{"formula": "ZrPtSe2Te2", "sg": "P3m1", "xc": "r2SCAN+rVV10", "volume [Å³/atom]": 25.8}
{"formula": "A-lanthanum(III) oxide", "case": "applied [0001]–[11-20] shear of +3.6%", "xc": "PBEsol+D3", "E_strained − E_unstrained [meV/atom]": 4.799, "tangential stress [GPa]": 2.725}
{"formula": "Cs2InGaSe4", "sg": "C2", "xc": "r2SCAN+D4", "conduction-band effective mass [m0]": 0.31}
{"formula": "RhPtZnSn", "sg": "Pmmm", "xc": "PET-MAD-S 1.6 (machine-learned potential)", "VRH shear modulus G [GPa]": 55.45, "aggregate Young's modulus Y (VRH) [GPa]": 149.1, "Poisson's ratio (Voigt–Reuss–Hill average)": 0.344, "aggregate compressional wave velocity V_P [km/s]": 4.256, "polycrystalline shear wave velocity [km/s]": 2.074, "Debye temperature Θ_D from the average sound velocity [K]": 278.1}
{"formula": "CoSb2-type iridium dinitride", "case": "ε_[100] = +1.5%, uniaxial", "xc": "r2SCAN meta-GGA", "computed energy gap [eV]": 0.52}
{"formula": "LiAg2SO4F", "sg": "P-42m", "xc": "optB86b-vdW", "volume [Å³/atom]": 12.8}
{"formula": "CaNiRuSi2", "sg": "I-4m2", "xc": "r2SCAN meta-GGA", "density [g/cm^3]": 5.345, "mean nearest-neighbour distance [Å]": 2.487, "unit cell dimension a [Å]": 3.974, "cell length c [Å]": 10.07, "average Ni-site bond length (4 nearest neighbors) [Å]": 2.336}
{"formula": "MgAg2Cu", "sg": "I4/mmm", "xc": "r2SCAN meta-GGA", "heat of formation [eV per atom]": -0.05}
{"formula": "rubidium tetrabromopalladate(II)", "sg": "I4/mmm", "xc": "PBEsol+DMFT", "largest long-lived d-shell local moment in the paramagnetic state [μ_B]": 0.000, "instantaneous d-shell moment (maximum over sites) [μ_B]": 0.798}
{"formula": "CsNaS", "sg": "R-3m", "xc": "HSE06 hybrid DFT", "computed smallest direct gap [eV]": 2.933}
{"formula": "SrCo2O3", "sg": "Cmmm", "xc": "CHGNet 0.3.0 (machine-learned potential)", "remark": "doubtful: it relaxed to a cell whose proportions differ from the given one's by over 8%", "VRH shear modulus G [GPa]": 13.30, "aggregate Young's modulus Y (VRH) [GPa]": 37.00, "Poisson's ratio (Voigt–Reuss–Hill average)": 0.391, "aggregate compressional wave velocity V_P [km/s]": 3.827, "polycrystalline shear wave velocity [km/s]": 1.618, "Debye temperature Θ_D from the average sound velocity [K]": 227.0}
{"formula": "Zn3MoO6", "sg": "R3", "case": "biaxially strained by -1% in the (0001) plane", "xc": "PET-MAD-S 1.6 (machine-learned potential)", "E_strained − E_unstrained [meV/atom]": 1.860, "direction-averaged in-plane stress σ_ip (positive for tension) [GPa]": -2.759}
{"formula": "MgCd5ZnTe7", "sg": "R3m", "xc": "DFT (PBEsol)", "heat of formation [eV per atom]": -0.44}
{"formula": "MgScPdZn", "sg": "Imm2", "xc": "DFT-LDA", "remark": "doubtful: it includes the strain energy of another functional's geometry", "ΔH_mix relative to Sc2PdZn (Fm-3m) and Mg2PdZn (Fm-3m) [meV/atom]": -40.53}
{"formula": "V5Mo2", "sg": "I4/mmm", "xc": "vdW-DF3-opt1", "volume [Å³/atom]": 13.6}
{"formula": "GaAl4Sb3As2", "sg": "R3m", "xc": "r2SCAN+SOC", "remark": "doubtful: the gap is so narrow that the bands may be crossed or inverted", "computed energy gap [eV]": 0.06}
{"formula": "ZrTi2S3H3Br3", "sg": "Cm", "xc": "HSE06+D3", "mean interatomic distance between zirconium and its 3 nearest neighbouring atoms [Å]": 2.029, "mean interatomic distance between titanium and its 3 nearest neighbouring atoms [Å]": 1.920}
{"formula": "InAl4As4P", "sg": "R3m", "xc": "DFT (PBEsol)", "heat of formation [eV per atom]": -0.39}
{"formula": "ZrTa2Rh9", "sg": "P-3m1", "xc": "r2SCAN meta-GGA", "remark": "without LO-TO splitting", "top zone-centre optical mode [1/cm]": 253}
{"formula": "CuAgZnSiS4", "sg": "I-4", "xc": "DFT-LDA", "remark": "doubtful: it includes the strain energy of another functional's geometry", "heat of formation [eV per atom]": -0.59}
{"formula": "zinc hexafluorostannate", "sg": "R-3", "xc": "N12-SX", "computed smallest direct gap [eV]": 6.041}
{"formula": "CaInGaTe2S2", "sg": "P1", "xc": "DFT (PBEsol)", "volume [Å³/atom]": 28.6}
{"formula": "HfTiNi2Si8", "sg": "P2/m", "xc": "HSE06 hybrid DFT", "electronic density of states near the Fermi level (within about 0.4 eV) [states/eV per atom]": 0.276, "highest Γ-point phonon frequency of the simulation cell [1/cm]": 458.4}
{"formula": "AgZnInSeS2", "sg": "P1", "xc": "HSE06 hybrid DFT", "computed energy gap [eV]": 1.29}